LAK on r2SCAN geometries predicts that an O atom (bonded to 4 In at 2.08 to 2.40 Å) in a-InGaZnO (In:Ga:Zn = 2:1:3) (melt-quench model no. 6, without defects) (remark: such values missed their lab check; a learned potential made the glass) has a C_Q(¹⁷O) of -2.22 MHz. r2SCAN gives an O atom (bonded to 3 Ga; 2.92 Å from the defect) at interstitial H (charge -1; as H on metal; nearest metals Ga at 1.5 Å, Ga at 2.6 Å, Ga at 2.6 Å, Ga at 2.7 Å and Ga at 3.4 Å) in amorphous Ga2O3 (remark: such values missed their lab check; a learned potential made the glass; usually not the lowest form at this charge) a C_Q(¹⁷O) of 5.01 MHz and a quadrupole asymmetry parameter η of 0.20. r2SCAN+rVV10 predicts that the reaction Si(SiH3)4(g) → Si(SiH3)3* + SiH3* (dissociative adsorption) at the two atoms of one dimer (bare Si and bare Si) on silicon (001)-2x1 passivated with hydrogen except at the sites involved (simulation cell of area 2.36 nm²) has a length of the new Si-Si bond in the product (shorter of two) of 2.33 Å and a length of the new Si-Si bond in the product (longer of two) of 2.37 Å. r2SCAN+rVV10 predicts that the etch reaction Fe(s) + 2 HCl(g) + 2 PMe3(g) → FeCl2(PMe3)2(g) + H2(g) of bulk iron in Im-3m has an energy of the overall reaction per atom removed of -2.21 eV. HSE06 on r2SCAN geometries predicts that migration of the Si interstitial in hexagonal MoC in P-6m2 (remark: not checked against measurements; a hybrid on so coarse a k-mesh is unreliable in a metal) has a migration barrier within the (001) plane of 2.03 eV. LAK on r2SCAN geometries predicts that a Zn atom (bonded to 4 O; 3.26 Å from the defect) at an O vacancy holding one H (charge +1; as H on metal; the missing O was bonded to 2 Ga and 1 Zn; nearest metals Ga at 1.7 Å, Ga at 1.7 Å, Zn at 2.6 Å, Ga at 3.5 Å and Zn at 3.5 Å) in a-InGaZnO (In:Ga:Zn = 2:3:1) (remark: such values missed their lab check; a learned potential made the glass; includes a lasting rearrangement of the glass; the sign means little, as η is near 1) has a ⁶⁷Zn NMR quadrupolar coupling parameter C_Q of 30.0 MHz. harmonic transition-state theory on r2SCAN+rVV10//rev-vdW-DF2 gives the reaction Cu(P(CH3)3)(acac)* → Cu(CH3C(O)CHC(CH2)O)(P(CH3)3)* + H* on Al-terminated θ-CuAl2(001) precovered with 21.9 Cu per nm² (1.83 nm² cell, acac: acetylacetonate) (remark: the same calculation in rev-vdW-DF2 missed its lab check on clean surfaces' barriers; the surface itself rearranges; a bond is so stretched that an adsorbate may be little more than its pieces; the layer rearranges into a lower form than its reference; an adsorbed state may be short-lived; it may split as it lands; counts from the reactant's rearranged layer; the top may be too high, as its layer is in a higher form than the reactant's; the layer is metastable; may be too fast, as any rise to the separated fragments isn't counted) a log10(kf/s⁻¹) at 200 °C of 1.9, a log10(kf/s⁻¹) at 300 °C of 3.6 and a log10(kf/s⁻¹) at 400 °C of 4.8. BEEF-vdW on rev-vdW-DF2 geometries predicts that an ordered monolayer of the amine C12H27N (R-NH2 → RNH2*, R = dodecyl) on bare (111)-oriented palladium surface (remark: this kind of calculation missed its lab check; r2SCAN+rVV10's magnetism here may be an artefact) has a packing density with the lowest energy per molecule among 3.81, 4.36 and 5.09 of 3.81 molecules/nm². r2SCAN gives Mg at the Ir(111)/3C-SiC(111) coincidence interface with Si-terminated SiC (Γ = 1/0.77 atoms/nm², 4:3 interface supercell, twisted by 30°, SiC lattice strained 1.9% and 1.9%) (remark: this method missed its lab check; an idealized interface, with no sites tried inside the SiC; the conductor would break within itself first) a Rice-Wang change in work of separation per solute atom, solute on the Ir fracture surface (negative if embrittling) of -0.06 eV and a change in work of separation per area for cleavage that leaves the solute on iridium of -0.01 J/m2. HSE06 gives O incorporated on the N sublattice complexed with Si incorporated on the B sublattice in hexagonal BN (at the measured lattice, charge +1, spin 1/2, about Cs symmetry, nucleus: O with 2 B at 1.47 Å and 1 Si at 1.75 Å, part of the defect, 1.75 Å from the atom with the most spin) an integrated p spin density inside the atomic PAW sphere of 0.044 electrons. ωB97M-V//ωB97X-D3(BJ) gives an intermediate structure of the gas-phase reaction Si(OCH₃)₃(CH₂CH₂CH₃) + Si(OH)(OSiH₃)₃ ⟶ Si(OH)(OCH₃)₂(CH₂CH₂CH₃) + Si(OCH₃)(OSiH₃)₃ (singlet, with both the old and the new bonds; second reactant: a molecular model of a lone silanol; surface modeled: silica) (remark: not checked against measurements) a relative enthalpy ΔH at 298 K (isolated reactants taken as zero) of 34.5 kJ/mol. r2SCAN+rVV10 predicts that the etch step (*Ge)2(*GeH)Ge(NH2) + HF(g) → (*Ge)2GeF(NH2) + *GeH2 (HF breaking the Ge-Ge dimer bond) on Ge(100)-(2×1):H with one H per dimer atom (in-plane cell area of 1.28 nm²) (remark: its k-points omit Γ, so the gap may be too wide) has a highest occupied level of the slab relative to the vacuum level before reaction of -4.74 eV and a slab LUMO energy vs. vacuum before the reaction step of -3.35 eV.